Computed values

compound & system & method & remark & result \\
\hline
bare Ru(0001) & reaction MoO2Cl2 → MoO2Cl2* (between the inhibitors) at a full inhibitor layer of butanethiol (bound by BuSH → C4H9S* + ½ H2; 5.7 per nm²), less one molecule per cell,, 1.57 nm² cell, gas at 10 Pa & transition-state theory on rev-vdW-DF2//r2SCAN+rVV10 & not checked against measurements; from a constrained structure, not a true saddle; the adsorbed precursor is ionized, so this holds only at about one per cell; the top may be a constrained point on the way into the layer; with estimated vibrations & log10(r$_{net}$ / s⁻¹) per site at 250 °C, competing reactions neglected 1.3; log10(r$_{net}$ / s⁻¹) per site at 400 °C, competing reactions neglected 0.9; log10(r$_{net}$ / s⁻¹) per site at 550 °C, competing reactions neglected 0.6 \\
amorphous SiO2 with 4.1 OH per nm² & reaction [C4H9O3P]H* + Ru(EtCp)(dmpd) → [C4H9O3P]Ru(EtCp)* + Hdmpd (Ru(EtCp)(dmpd) = (2,4-dimethylpentadienyl)(ethylcyclopentadienyl)ruthenium) at a full inhibitor layer of butylphosphonic acid (bound by BuPO3H2 + OH* → PC4H10O3* + H2O; 3.4 per nm²), less one molecule per cell,, 1.45 nm² cell, gas at 10 Pa & transition-state theory on HSE06-D3(BJ)//r2SCAN+rVV10 & not checked against measurements; from a constrained structure, not a true saddle; one patch of a glass that a learned potential made; the slab has a lower form; with estimated vibrations & log10(r$_{net}$ / s⁻¹) per site at 150 °C, competing reactions neglected -3.9; log10(r$_{net}$ / s⁻¹) per site at 250 °C, competing reactions neglected -3.4; log10(r$_{net}$ / s⁻¹) per site at 350 °C, competing reactions neglected -3.1 \\